Computed values

| Crystal | Space group | System | Functional | Remark | Result |
|---|---|---|---|---|---|
| AuCs4I3 | P4/mmm | - | r2SCAN+rVV10, without spin-orbit coupling, averaged at 300 K, over all directions | - | ⟨mh*⟩ 1.76 m_0 |
| PdTi5Si12O36 | C2 | - | r2SCANh | - | mean atomic volume 11.5 Å3/atom |
| Ti2BN | P-3m1 | - | r2SCAN | - | ΔEf -1.39 eV atom⁻¹ |
| KRbO | F-43m | - | r2SCAN | - | mean atomic volume 23.6 Å3/atom |
| CuIrO2 | P63/mmc | (10-11) surface | r2SCAN+U | - | surface formation energy 1.19 J/m2 |
| GaCo3Mn2 | Cmmm | (010) face | r2SCAN | - | DFT-r2SCAN H2O adsorption energy -0.48 eV; DFT-r2SCAN NH3 adsorption energy -0.78 eV; r2SCAN adsorption energy difference (H2O minus NH3) 0.30 eV |
| SrSi4O9 | Ima2 | - | r2SCAN | - | shear modulus of elasticity 36 GPa; Young's modulus E 92 GPa |
| In2P3N7 | P-421m | Hf on In's site | a hydrogen-like model (on r2SCAN's band mass) | a hydrogen-like estimate | EC − ED for Hf (HSE06) 0.02 eV; HSE06 trap depth of the deepest defect level, relative to the nearest band edge 0.02 eV |